Computed values

DFT-PBEsol run on diamond-cubic Ge in Fd-3m, W on Ge's site, neutral, 2 unpaired electrons (remark: from a small supercell, whose images affect the defect strongly; the host's gap nearly or wholly closes in this functional) finished: radial force constant kr between W and each of its 4 nearest Ge neighbours = 10.0 eV/Å²